DFT results

Crystal; Symmetry; Case; Functional; Remark; Result
Al8As7Sb; F-43m; interstitial Mn atom (Mn_i), ordered alloy; r²SCAN with HSE06 band edges; "a lower state may be missing; such peaks were too low in GaN"; PL band maximum ħω_max for radiative capture of a VBM hole in charge state +1 0.95 eV
Al2MgO4 spinel; Fd-3m; Ti replacing Al (TiAl); r²SCAN with HSE06 band edges; "such peaks were too low in GaN; this method missed its lab check on levels"; PL band maximum ħω_max for radiative capture of a VBM hole in charge state 0 3.24 eV